| Compound | Symmetry | Case | Theory | Remark | Result |
|---|---|---|---|---|---|
| aluminum nitride AlN | P6<sub>3</sub>mc | wurtzite structure, in shear on (11-22) along [11-2-3], other stresses relaxed | r²SCAN | on a k-mesh that may miss the band edges | computed band gap (at 14% shear strain) 4.25 eV; computed band gap (at 15.8% shear strain) 4.16 eV; computed band gap (at 17.5% shear strain) 4.06 eV |
| Ge | Fd-3m | in tension along [111], other stresses relaxed | HSE06 on r2SCAN geometries | on a coarse k-mesh that may miss the band edges | band gap (at r2SCAN's highest stress) 0.00 eV |
| gallium arsenide GaAs | F-43m | under a constant hydrostatic pressure of 8 GPa, in shear on (111) along [11-2], other stresses relaxed, stress and strain counted from the hydrostatic state | HSE06 on r2SCAN geometries | on a coarse k-mesh that may miss the band edges | band gap (at r2SCAN's highest stress) 0.00 eV |
| InP | F-43m | in uniaxial strain normal to (110), lateral lattice held | HSE06 on r2SCAN geometries | on a coarse k-mesh that may miss the band edges | band gap (at r2SCAN's highest stress) 0.48 eV |
| Si | Fd-3m | ordered alloy with Sn on 1 of 8 Si sites, neutral Si7Sn cell of symmetry P-43m, in shear on (111) along [11-2], other stresses relaxed | HSE06 on r2SCAN geometries | on a coarse k-mesh that may miss the band edges | band gap (from the highest filled to the lowest empty level, so zero if the guest adds carriers, at r2SCAN's highest stress) 0.00 eV |
| Σ3 (111)[1-10] symmetric tilt grain boundary in diamond-cubic C | - | - | GGA-PBEsol | from thin grains and few k-points, so it can be tenths of an eV off | computed band gap 4.23 eV |
| gallium oxide Ga<sub>2</sub>O<sub>3</sub> | C2/m | cleavage fracture on (100) planes, β-gallia-type structure, axes b < c < a, β = 104°, cut between atomic planes 1.83 Å apart, with O outermost on both sides | r²SCAN | on a k-mesh that may miss the band edges | computed band gap (at a rigid opening of 1.05 Å) 2.57 eV; computed band gap (at a rigid opening of 1.4 Å) 2.52 eV; computed band gap (at a rigid opening of 1.9 Å) 2.51 eV; computed band gap (at a rigid opening of 2.6 Å) 2.56 eV; computed band gap (at a rigid opening of 3.6 Å) 2.62 eV |
| the Σ13 (320)[001] symmetric tilt grain boundary in rock-salt MgO | - | - | HSE | from thin grains and few k-points, so it can be tenths of an eV off | computed band gap 5.28 eV; highest occupied level relative to the bulk valence band maximum 0.26 eV; lowest empty level relative to the bulk conduction band minimum -1.01 eV |